Q: What does PET-MAD-S 1.6 (machine-learned potential) give for tetragonal Al₂PAs (space group P4̄m2, no. 115) (+4.5% shear strain between [001] and [110])?
A: The E_strained − E_unstrained is 7.533 meV per atom and the shear stress is 2.550 GPa.

Task: estimate the MEAM (force field) result for orthorhombic MnFe₂ (space group Fmmm, no. 69) (-4.5% biaxial strain in the (001) plane, other dimensions held).
Answer: E_strained − E_unstrained 68.12 meV per atom and mean in-plane normal stress in the tension-positive convention -23.02 GPa

Task: estimate the DFT (PBEsol) result for trigonal Sr₃HfTi₂O₉ (space group P3̄m1, no. 164) (+3% biaxial strain in the (0001) plane).
Answer: E_strained − E_unstrained 22.46 meV per atom and mean in-plane normal stress in the tension-positive convention 9.597 GPa

Q: What does PET-OMAD-S+D3(BJ) (machine-learned potential) give for monoclinic MoW₃S₆Se₂ (space group Cm, no. 8) (+0.8% uniaxial strain along [001])?
A: The E_strained − E_unstrained is 0.725 meV per atom and the σ (uniaxial, tension positive) is 1.727 GPa.